Computed values

Formula, Symmetry, Case, Method, Remark, Electron affinity [eV], experiment
InGa2As2Sb, Imm2, "(100) surface, 6.3 Å film", PBEsol+D3(BJ), -, 4.60, -
Hf3S3Se2Te, -, sheet, WC, doubtful, 4.99, -
BeZnS2(11-20) slab, No. 8, thickness t = 7.2 Å, MS1, -, 2.73, -
WAlO4, C2/m, "(110) surface, 4.8 Å film", r2SCAN meta-GGA, -, 3.84, -
HgAsP, R3m, "(11-20) surface, 7.0 Å film", v2-sregTM, -, 4.62, -
Rb2PdH2(001) slab, No. 139, thickness t = 19.0 Å, DFT-LDA, -, 1.23, -
lead monoselenide(11-20) slab, No. 194, thickness t = 8.4 Å, SCAN, -, 3.73, PbSe (Fm-3m): electron affinity 4.2 eV
Cs2Pb2STe2(010) slab, No. 12, thickness t = 5.2 Å, GAM, -, 1.84, -
MgPbSe2, R3m, "(11-20) surface, 6.0 Å film", mBEEF, -, 3.38, -
Sb6Se2Te7, No. 8, "isolated sheet, 2-layer slab", mTASK, doubtful, 3.58, -
SrAu2SnSe4, I222, "(010) surface, 19.7 Å film", HSE06 hybrid DFT, -, 4.00, -
Li2TeS3, P21/c, "(010) surface, 5.7 Å film", r2SCAN meta-GGA, -, 3.60, -